r²SCAN on r²SCAN+rVV10 geometries run on clean (110) surface of tantalum, reacted SiCl4 (split into ClSi (on Ta) and 3 × Cl (on Ta)), θ = 0.81 nm⁻² (remark: other products may be lower) finished: work function with the adsorbate present = 4.78 eV
r²SCAN on r²SCAN+rVV10 geometries run on clean (110) surface of tungsten, intact adsorbed C2H4, θ = 0.88 nm⁻² finished: work function with the adsorbate present = 4.48 eV
r²SCAN on r²SCAN+rVV10 geometries run on clean (110) surface of copper, adsorbed product of the step H2O → OH* + H* (H2O dissociates at a bond to H), θ = 0.93 nm⁻² (remark: the product may have lower forms) finished: work function with the adsorbate present = 4.68 eV
r²SCAN on r²SCAN+rVV10 geometries run on bare Ir(111), intact adsorbed W(NtBu)2(NMe2)2, coverage 0.63 per nm² finished: work function with the adsorbate present = 3.91 eV
r²SCAN on r²SCAN+rVV10 geometries run on clean (111) surface of platinum, intact adsorbed EtOH, θ = 0.94 nm⁻² finished: work function with the adsorbate present = 4.91 eV